[DFT (PBE)] Lu₃NbO₇ (Cmcm), in the unit cell of La₃NbO₇: mean nearest-neighbor separation = 2.158 Å, d_avg (Lu site to first-shell neighbours) = 2.509 Å
[DFT (PBE)] Pt₂CuIn (P4/mmm), +2% [100] uniaxial strain, lateral dimensions fixed: mean nearest-neighbor separation = 2.795 Å, shortest Pt–X distance (X in the first shell) = 2.795 Å, largest Pt–ligand distance in the first coordination shell = 2.906 Å
[DFT (PBE)] SnSi4 (R-3m), on the lattice of GeSi4: mean nearest-neighbor separation = 2.349 Å, mean distance between the tin site and the 4 closest atoms = 2.638 Å
[DFT (PBE)] GdYBr₆, 2D slab, -0.5% in-plane biaxial strain: mean nearest-neighbor separation = 2.817 Å, thickness excluding van der Waals radii = 3.250 Å, shortest Br–X distance (X in the first shell) = 2.813 Å, largest Br–ligand distance in the first coordination shell = 2.845 Å
[PBE+D3(BJ)] Mg₂AsI (R3m), in the unit cell of Mg₂AsBr: mean nearest-neighbor separation = 2.564 Å, mean distance between the iodine site and the 3 closest atoms = 2.855 Å
[r2SCAN+D3(BJ)] PHF2 (P212121), -2.25% biaxial strain in the (001) plane, other dimensions held: mean nearest-neighbor separation = 1.506 Å, shortest F–X distance (X in the first shell) = 1.598 Å, largest F–ligand distance in the first coordination shell = 1.614 Å
[PBE+D3(BJ)] niobium oxide diiodide (C2), -3% [001] uniaxial strain, lateral dimensions fixed: mean nearest-neighbor separation = 2.334 Å, shortest Nb–X distance (X in the first shell) = 1.853 Å, largest Nb–ligand distance in the first coordination shell = 2.040 Å
[DFT (PBE)] technetium trioxide (Pm-3m) (remark: doubtful): mean nearest-neighbor separation = 1.880 Å, mean distance between the technetium site and the 6 closest atoms = 1.880 Å
[DFT (PBEsol)] NiOCl, 2D slab: mean nearest-neighbor separation = 2.018 Å, thickness excluding van der Waals radii = 4.867 Å, cell parameter a = 3.061 Å, b-axis lattice constant = 3.746 Å, mean distance between the nickel site and the 4 closest atoms = 1.950 Å
[DFT (PBE)] zinc-blende ZnSe (F-43m), -4.5% (001) biaxial strain, out-of-plane dimension fixed: mean nearest-neighbor separation = 2.410 Å, shortest Se–X distance (X in the first shell) = 2.410 Å, largest Se–ligand distance in the first coordination shell = 2.410 Å
[DFT (PBEsol)] ordered Sn₀.₅Si₀.₅O₂ (P2₁), +1.5% [001] uniaxial strain, lateral dimensions fixed: mean nearest-neighbor separation = 1.677 Å, shortest O–X distance (X in the first shell) = 1.614 Å, largest O–ligand distance in the first coordination shell = 1.641 Å
[DFT (PBEsol)] Ni₂Cu₃ (I4/mmm), +3% [110] uniaxial strain, lateral dimensions fixed: mean nearest-neighbor separation = 2.478 Å, shortest Cu–X distance (X in the first shell) = 2.476 Å, largest Cu–ligand distance in the first coordination shell = 2.569 Å